β-Si3N4(0001) (NH2: 6.0/nm², NH: 6.0/nm²), reaction N-H* + Y(MeCp)3 → N-Y(MeCp)2* + MeCpH (first ligand exchange), periodic cell with a 1.50 nm² cross section by HSE06-D3(BJ)//r2SCAN+rVV10 => calculated pre-reaction bandgap of the thin slab with surface states included 4.14 eV, highest occupied level of the slab relative to the vacuum level before the reaction -4.87 eV, vacuum-aligned lowest empty level of the slab before the surface reaction -0.73 eV, calculated band gap of the thin slab at the transition state (surface states included) 3.34 eV, calculated post-reaction bandgap of the thin slab with surface states included and any volatile product desorbed 3.48 eV, top of the slab's occupied states referenced to vacuum after the step once any gaseous product has left -4.86 eV
Si(100)-(2×1), with one H on each dimer atom, etch step F2(g) → F (on the site's neighbour Si) + F (on the site's neighbour Si), with the surface's Si-Si and Si-Si parted (the first reaction of F2 near the C-Si back bond of (*Si)2(*SiH)CH; C in place of the reacting Si atom), 1.18 nm² cell by HSE06-D3(BJ)//r2SCAN+rVV10 (remark: its k-points omit Γ, so the gap may be too wide) => calculated pre-reaction bandgap of the thin slab with surface states 2.08 eV, highest occupied level of the slab relative to the vacuum level before reaction -5.43 eV, LUMO level of the slab before the etch step (E_vac = 0) -3.35 eV, calculated thin-slab energy gap with the products still on the surface, taking surface states into account 1.02 eV
α-cristobalite SiO2(101) with 4.9 single silanols per nm², reaction O-GaMe2* + Me2NNH2 → O-GaMe(NHNMe2)* + CH4 (co-reactant's ligand exchange; following O-H* + GaMe3 → O-GaMe2* + CH4; the grafted Ga is bonded to one O and one OH of the surface), 1.63 nm² cell by HSE06-D3(BJ)//r2SCAN+rVV10 => calculated pre-reaction bandgap of the thin slab with surface states included 6.05 eV, highest occupied level of the slab relative to the vacuum level before the reaction -7.37 eV, vacuum-aligned lowest empty level of the slab before the surface reaction -1.32 eV, calculated band gap of the thin slab at the transition state (surface states included) 6.18 eV, calculated post-reaction bandgap of the thin slab with surface states included and any volatile product desorbed 5.62 eV, top of the slab's occupied states referenced to vacuum after the step once any gaseous product has left -6.61 eV
Ge(100)-(2×1), with one H on each dimer atom, etch step F2(g) → F (on a further Ge) + F (on the site's own Ge), with none of the surface's bonds parted, though Ge-Ge is stretched to 3.0 Å (the first reaction of F2 near the Ge-Ge back bond of (*Ge)2GeF2; once the site has reacted with 1 HF), 1.28 nm² cell by HSE06-D3(BJ)//r2SCAN+rVV10 (remark: its electronic state is in doubt; its k-points omit Γ, so the gap may be too wide) => calculated thin-slab energy gap with the products still on the surface, taking surface states into account 0.29 eV
H-covered Si0.5Ge0.5(100) surface (2×1, 1 H on each dimer atom), etch step (*Ge)(*Si)(*SiH)GeH + HF(g) → (*Ge)(*SiH)GeHF + *SiH (HF breaking the Ge-Si back bond), Ge with H at 1.54 Å, Si at 2.40 and 2.46 Å and Ge at 2.44 Å in the initial state, 2.40 Å bond ruptured, 1.22 nm² per cell by HSE06-D3(BJ)//r2SCAN+rVV10 (remark: its k-points omit Γ, so the gap may be too wide; one random arrangement of the alloy) => calculated pre-reaction bandgap of the thin slab with surface states 2.07 eV, highest occupied level of the slab relative to the vacuum level before reaction -5.26 eV, LUMO level of the slab before the etch step (E_vac = 0) -3.19 eV, calculated thin-slab band gap including surface states at the transition state 1.83 eV, calculated thin-slab energy gap with the products still on the surface, taking surface states into account 2.15 eV